Compound, Symmetry, Theory, Remark, Result, experiment
MnGeO4, Cmmm, HSE06, -, theoretical minimum direct band gap 2.97 eV, -
Ba3Lu2O9Tm2, R3, HSE06, 4f levels left out, theoretical minimum direct band gap 5.08 eV, -
TlBiTe2, R-3m, HSE06, -, theoretical minimum direct band gap 0.67 eV, -
BeMgS2, P41212, r2SCAN, -, theoretical minimum direct band gap 4.61 eV, -
Ba4BiO12SbZr2, R3, HSE06, -, theoretical minimum direct band gap 4.24 eV; theoretical fundamental gap including spin–orbit effects 3.69 eV, -
Cd2P4SiSn, I-4, r²SCANh, -, theoretical minimum direct band gap 2.11 eV; theoretical fundamental gap including spin–orbit effects 2.10 eV; density 4.44 g cm⁻³; energy relative to competing phases 4 meV per atom, -
BaGe2N5P, P212121, HSE06, -, theoretical minimum direct band gap 4.06 eV, -
AlGdNb2O6, Ima2, HSE06, -, theoretical minimum direct band gap 2.23 eV; theoretical fundamental gap including spin–orbit effects 2.21 eV, -
wurtzite GeSi, -, HSE06, -, theoretical minimum direct band gap 1.06 eV; theoretical fundamental gap including spin–orbit effects 0.90 eV; density 3.91 g cm⁻³; energy relative to competing phases 32 meV per atom, "Si0.5Ge0.5 (alloy, amorphous): optical gap 1.45 eV (film, hydrogenated a-Si,Ge:H, about 50 at.% Ge, glow discharge, Tauc plot)"
GeHf2O12Ti3, P-1, HSE06, -, theoretical minimum direct band gap 4.72 eV, -
Ba3Li2O16P4Zr, P-3, HSE06, -, theoretical minimum direct band gap 5.48 eV, -
O3PbTi, R3m, r²SCANh, -, theoretical minimum direct band gap 3.47 eV; theoretical fundamental gap including spin–orbit effects 3.31 eV; density 8.08 g cm⁻³; energy relative to competing phases 13 meV per atom, O3PbTi (P4mm): density 7.9 g/cm³ (single crystal)
Cd2O9Sn5Te2, P1, HSE06, -, theoretical minimum direct band gap 1.72 eV, -
AgMo9NaSe11Tl2, Cc, HSE06, -, theoretical minimum direct band gap 1.53 eV; density 7.01 g cm⁻³; energy relative to competing phases 5 meV per atom, -
As2CsGaZn, Pnma, HSE06+D3, -, theoretical minimum direct band gap 0.90 eV; density 5.90 g cm⁻³; energy relative to competing phases 48 meV per atom, -
BaCeKO6Sb, F-43m, HSE06, -, theoretical minimum direct band gap 3.85 eV, -
Tb4Ti3O12, P-1, HSE06, 4f levels left out, theoretical minimum direct band gap 4.44 eV, -
AsSb3Sn2Zn2, C2, HSE06, -, theoretical minimum direct band gap 0.47 eV, -
Ba3BiN, R-3m, HSE06, -, theoretical minimum direct band gap 1.37 eV, -
AlSbSnTe, R3m, HSE06, -, theoretical minimum direct band gap 1.05 eV, -
BrGdO, P4/nmm, HSE06, -, theoretical minimum direct band gap 5.56 eV; theoretical fundamental gap including spin–orbit effects 5.40 eV, -
AsKSi, P63mc, HSE06, -, theoretical minimum direct band gap 1.63 eV, -
Al2Ba3O8Th, P21/c, HSE06, -, theoretical minimum direct band gap 5.27 eV, -
calcium-ferrite-type CaGa2O4, Pnma, HSE06, -, theoretical minimum direct band gap 5.18 eV; theoretical fundamental gap including spin–orbit effects 5.08 eV, -